Cs2Zn3ZrF12 (R-3m) by PET-OMat-S (machine-learned potential) (remark: without LO-TO splitting) => highest Γ-point phonon frequency 568 cm⁻¹
Co₃Ag₃Sn₂ (R3̄m) by PET-OMat-S (machine-learned potential) (remark: without LO-TO splitting) => highest Γ-point phonon frequency 208 cm⁻¹
fluorite-type CoSi₂, [111] axis strained uniaxially by +0.5% by LDA (remark: without LO-TO splitting) => highest Γ-point phonon frequency 353 cm⁻¹
CoMo (Pm3̄m), using the WMo cell parameters by PBEsol (remark: without LO-TO splitting) => highest Γ-point phonon frequency 103 cm⁻¹